First-principles data

| Crystal | Space group | Theory | Calculated band gap [eV] |
|---|---|---|---|
| Hf2ZrN2 | C2/m | WC | 0.00 |